DFT results

DD-r2SCAN gives interstitial Ru in monoclinic HfO2 (P21/c) (net spin 1 μB at charge +3 and 2 μB at charge +2) (remark: a lower electronic state was found; the spin is unsure; such values missed their lab check) an emission width at 0 K (electron capture at charge +3) of 0.68 eV.